According to r2SCAN+rVV10, Y₄BiPdSe₃ (space group R3m) has a ratio of the second-largest to the largest principal plasma energy of 1, an integrated solar absorptance A_sol of an optically flat surface of 49 %, a visible light transmittance of a film 10 nm thick of 50 %, a −ε1/ε2 at 633 nm of 0.00, a 633 nm reflectivity of 35 % and a ΔR between polarizations at 633 nm of 7 points. At the r2SCAN level, YIrO₅ (space group C2/c) shows a ratio of the second-largest to the largest principal plasma energy of 0.88, an integrated solar absorptance A_sol of an optically flat surface of 70 %, a visible light transmittance of a film 10 nm thick of 44 %, a −ε1/ε2 at 633 nm of 0.00, a 633 nm reflectivity of 36 % and a ΔR between polarizations at 633 nm of 9 points. At the r2SCAN+rVV10 level, SbTe (space group Fm3̄m) shows a ratio of the second-largest to the largest principal plasma energy of 1, an integrated solar absorptance A_sol of an optically flat surface of 7 %, a −ε1/ε2 at 350 nm of 3.95, a 350 nm reflectivity of 86 % and a ΔR between polarizations at 350 nm of 0 points. According to r2SCAN, Ca₃LaIr (space group Pm3̄m) has a ratio of the second-largest to the largest principal plasma energy of 1, an integrated solar absorptance A_sol of an optically flat surface of 46 %, a visible light transmittance of a film 10 nm thick of 28 %, a −ε1/ε2 at 633 nm of 0.00, a 633 nm reflectivity of 48 % and a ΔR between polarizations at 633 nm of 0 points.